Computed values

[ωB97M-V//r2SCAN+rVV10 with a CCSD(T) cluster correction] hydrogen-passivated germanium (111) surface, reaction BCl3(g) + H* → BCl2* + HCl(g) (exchange with a surface group; the two bonds swap partners) at a surface Ge atom, surface cell area 1.25 nm² (remark: not checked against measurements): barrier height referenced to the adsorbed state = 1.45 eV, transition-state energy relative to the separated reactants = 1.33 eV, reverse barrier height with respect to the products in their adsorbed state = 1.07 eV, ΔE‡_overall, largest rise from any state to a subsequent one, desorption step included = 1.45 eV
[r2SCAN ΔSCF on r2SCAN+rVV10 geometries] fluorinated MgO(111), with 13.1 bridging F per nm², Al atom (bonded to 3 Cl, and to F of the surface) of intact adsorbed AlCl3, adsorbate coverage of 1.09 per nm² (remark: its lab check passed, but had no case like this; its calibration, in a metal, may not carry over): Al 2p3/2 XPS peak position on a binding-energy scale zeroed at the adsorbate-free surface's vacuum level and calibrated with one measured line = 80.81 eV
[HSE06-D3(BJ)//r2SCAN+rVV10] bare (0001) surface of α-Al₂O₃, etch step *Al + *OH + HF(g) → *Al-F + H2O(g) (HF turning OH into H2O; once the site has reacted with 1 HF), surface unit cell of 1.37 nm² (remark: not checked against measurements): adsorption energy of the unreacted molecule (negative = exothermic) = -0.63 eV, reaction energy ΔE = E(separated products) − E(separated reactants), best site found = -0.04 eV
[PBE0-D3(BJ)] gaseous CoI3 (remark: a ground state's spin is unsure): electric dipole moment = 1.69 D, E(HOMO) = -7.53 eV, theoretical energy difference between the LUMO and the HOMO = 2.47 eV, zero-point vibrational energy = 4.8 kJ mol⁻¹, S° at T = 298 K = 399 J/(mol K), harmonic wavenumber of the strongest infrared band = 309 cm⁻¹